First-principles data

Sc3RhZn8 (Cm), neutral Sc vacancy (next to 1 Rh, 3 Sc and 12 Zn), 36-atom cell, from the pure elements
functional: HSE06 hybrid DFT
remark: doubtful: it includes the strain energy of another functional's geometry
defect formation energy: 2.13 eV

tetragonal Ba2Pt3AgSn4 (P-4m2), cadmium dopant on a tin site (site 1 of 3), 1 out of 16
functional: HSE06 hybrid DFT
electronic DOS in a window of about ±0.4 eV centered on the Fermi energy: 0.426 states/eV per atom

TaWS3Se, neutral vacancy on the sulfur sublattice (site 1 of 3) in a sheet, 36-atom supercell
functional: DFT (PBEsol)
electronic DOS in a window of about ±0.4 eV centered on the Fermi energy: 0.502 states/eV per atom

cubic TiV2Mo(110) surface (F-43m), 4.3 Å slab
functional: HSEsol+SOC
work function: 4.50 eV

stannite Cu2HgGeS4, silicon dopant on a mercury site, 1 out of 4
functional: DFT-LDA
remark: doubtful: it includes the strain energy of another functional's geometry
substitution energy E_sub: 0.65 eV

rhombohedral FrBe2BO3F2 (R32), neutral vacancy on the oxygen sublattice, 36-atom supercell
functional: r2SCANh
calculated width of the largest electronic gap close to EF: 4.683 eV
calculated highest occupied to lowest unoccupied eigenvalue gap: 4.683 eV

cubic HfTiMoNi(110) surface (F-43m), 6.6 Å slab
functional: r2SCAN meta-GGA
calculated electronic band gap: 0.00 eV

orthorhombic MgCu2SiSe4 (Pmn2_1), chlorine dopant on a selenium site (site 1 of 3), 1 out of 16
functional: HSE06 hybrid DFT
calculated width of the largest electronic gap close to EF: 1.182 eV
calculated highest occupied to lowest unoccupied eigenvalue gap: 1.182 eV
total magnetization of the cell: 1 Bohr magnetons
max. atomic spin moment ms: 0.289 Bohr magnetons

trigonal Al4Se3SCl4 (P3m1)
functional: PET-MAD-S 1.6+D3(BJ) (machine-learned potential)
average volume per atom: 25.0 Å³ per atom

tetragonal BaHgAsF (P4/nmm)
functional: HSE06 hybrid DFT
calculated electronic band gap: 0.00 eV

monoclinic Ag4ZnIn2 (C2/m)
functional: DFT (PBEsol)
formation energy from the elements: 0.00 eV atom⁻¹

Sr-hardystonite (strontium zinc silicate), indium dopant on a zinc site, 1 out of 4
functional: HSE03
calculated width of the largest electronic gap close to EF: 3.880 eV
calculated highest occupied to lowest unoccupied eigenvalue gap: 0.709 eV
total magnetization of the cell: 1 Bohr magnetons
max. atomic spin moment ms: 0.180 Bohr magnetons

orthorhombic IrRh (Pmmn), neutral vacancy on the rhodium sublattice, 32-atom supercell
functional: r2SCAN meta-GGA
electronic DOS in a window of about ±0.4 eV centered on the Fermi energy: 1.056 states/eV per atom

Mg2ZrTiO6 (R3)
functional: SG4
mixing enthalpy with respect to R3c MgTiO3 and R3c MgZrO3: 13.44 meV per atom

tetragonal Mg2VRh5B2 (P4/mbm), neutral vacancy on the magnesium sublattice, 40-atom supercell
functional: HSE06 hybrid DFT
electronic DOS in a window of about ±0.4 eV centered on the Fermi energy: 0.224 states/eV per atom
degree of spin polarisation around EF: -0.07 %
total magnetization of the cell: 2.648 Bohr magnetons
max. atomic spin moment ms: 1.130 Bohr magnetons

FePd2O6, neutral palladium-on-iron antisite defect in a sheet, 36-atom supercell, referenced to the pure elements
functional: r2SCAN+rVV10
remark: doubtful: the cells may differ in a second way, such as a distortion that only some of them made, so their differences needn't come from the stated change
defect formation energy: 1.84 eV